[rev-vdW-DF2] Ti2CSb (R-3m), (11-20) surface, 9.6 Å film (remark: doubtful: it includes the strain energy of another functional's geometry): surface energy γ = 1.80 J m⁻²
[HSE06 hybrid DFT] V3Mo (Cmcm), (010) surface, 8.4 Å film (remark: doubtful: it includes the strain energy of another functional's geometry): surface energy γ = 2.76 J m⁻²
[r2SCAN+SOC] tetragonal Hf4NbC5 (100) (I4/m, #87), 3.6 Å thin film (remark: doubtful: it includes the strain energy of another functional's geometry): surface energy γ = 2.77 J m⁻²
[BEEF-vdW] rhombohedral MgHf2C (11-20) (R3m, #160), 9.8 Å thin film (remark: doubtful: it includes the strain energy of another functional's geometry): surface energy γ = 2.00 J m⁻²
[r2SCAN meta-GGA] trigonal Ni2Cu7 (10-10) (P-31m, #162), 15.0 Å thin film: surface energy γ = 2.10 J m⁻²
[r2SCAN meta-GGA] monoclinic Ba2MgAl2As4 (010) (C2/m, #12), 4.0 Å thin film: surface energy γ = 0.54 J m⁻²
[r2SCAN meta-GGA] cubic MgZrPtAg (110) (F-43m, #216), 4.6 Å thin film: surface energy γ = 1.31 J m⁻²
[HSE12s] tetragonal CaCo2BP (100) (I4mm, #107), 3.6 Å thin film (remark: doubtful: it includes the strain energy of another functional's geometry): surface energy γ = 1.96 J m⁻²
[r2SCAN meta-GGA] rhombohedral Ti3Mo2 (0001) (R-3m, #166), 9.1 Å thin film: surface energy γ = 2.46 J m⁻²
[DFT (PBEsol)] orthorhombic Ti3Ta (100) (Imm2, #44), 4.2 Å thin film: surface energy γ = 2.18 J m⁻²
[PET-MAD-S 1.6 (machine-learned potential)] monoclinic CdZnS2 (010) (Cm, #8), 5.9 Å thin film: surface energy γ = 0.52 J m⁻²
[PET-OMat-S (machine-learned potential)] cubic MgZrPdCu (110) (F-43m, #216), 11.3 Å thin film: surface energy γ = 1.32 J m⁻²
[PET-MAD-S 1.6 (machine-learned potential)] monoclinic MgCd3SSe3 (010) (Cm, #8), 6.4 Å thin film: surface energy γ = 0.42 J m⁻²
[LDA+SOC] hcp Sn (0001) (P63/mmc, #194), 16.0 Å thin film (remark: doubtful: it includes the strain energy of another functional's geometry): surface energy γ = 0.61 J m⁻² [measured: Sn (I41/amd): mean surface energy = 0.673 J/m² (at melting point, in vacuum, zero creep)]
[PET-OMat-S+D3(BJ) (machine-learned potential)] chalcopyrite ZnSnN2 (I-42d), (110) surface, 5.0 Å film: surface energy γ = 1.83 J m⁻²
[r2SCAN+SOC] orthorhombic HfMoGe (100) (Pnma, #62), 13.9 Å thin film (remark: doubtful: it includes the strain energy of another functional's geometry): surface energy γ = 2.85 J m⁻²
[HSE06 hybrid DFT] orthorhombic GdVO3 (001), 7.9 Å thin film (remark: not the ground state; doubtful: it includes the strain energy of another functional's geometry): surface energy γ = 1.43 J m⁻²
[HSE12s] tetragonal BaMgAg (100) (P4/nmm, #129), 11.7 Å thin film (remark: doubtful: it includes the strain energy of another functional's geometry): surface energy γ = 0.50 J m⁻²
[DFT (PBEsol)] monoclinic LaCoC (010) (P21/c, #14), 9.4 Å thin film: surface energy γ = 1.57 J m⁻²
[r2SCAN meta-GGA] SnSi3C2Ge2 (Fmm2), (110) surface, 12.3 Å film: surface energy γ = 0.87 J m⁻²
[HSE06 hybrid DFT] CdHgS2 (Pna21), (100) surface, 14.3 Å film: surface energy γ = 0.27 J m⁻²
[PET-MAD-S 1.6 (machine-learned potential)] tetragonal RhAg3Zn4 (110) (P4/mmm, #123), 10.8 Å thin film: surface energy γ = 1.18 J m⁻²
[SCAN+rVV10] tetragonal CaIr2Sn2 (110) (P4/nmm, #129), 4.4 Å thin film (remark: doubtful: it includes the strain energy of another functional's geometry): surface energy γ = 1.07 J m⁻²
[r2SCAN+rVV10] monoclinic TaO2 (001) (P21/c, #14), 10.1 Å thin film: surface energy γ = 1.28 J m⁻²
[HSE06 hybrid DFT] orthorhombic Cu2HgGeS2Te2 (110) (Fmm2, #42), 14.5 Å thin film (remark: doubtful: it includes the strain energy of another functional's geometry): surface energy γ = 0.37 J m⁻²
[r2SCAN+D3(BJ)-ATM] orthorhombic Ga2NP (110) (Pmc21, #26), 15.2 Å thin film: surface energy γ = 0.89 J m⁻²
[r2SCAN meta-GGA] La6CN2 (P-1), (100) surface, 10.7 Å film (remark: doubtful: it includes the strain energy of another functional's geometry): surface energy γ = 0.76 J m⁻²
[DFT (PBEsol)] tetragonal CaWO4 (100) (I41/amd, #141), 11.0 Å thin film: surface energy γ = 0.36 J m⁻²
[HSE06 hybrid DFT] monoclinic Pd8Zn2Sb (110) (C2/m, #12), 3.9 Å thin film (remark: doubtful: it includes the strain energy of another functional's geometry): surface energy γ = 1.44 J m⁻²
[DFT (PBEsol)] monoclinic CoNiInSb (100) (P21, #4), 4.9 Å thin film: surface energy γ = 0.93 J m⁻²
[CHGNet 0.3.0 (machine-learned potential)] β-W (311), 5.1 Å thin film: surface energy γ = 2.64 J m⁻² [measured: W (Im-3m): mean surface energy = 2.9 J/m² (crystal-vapor)]
[PET-OMAD-S (machine-learned potential)] Sc6SiS5 (C2/m), (010) surface, 16.5 Å film: surface energy γ = 1.17 J m⁻²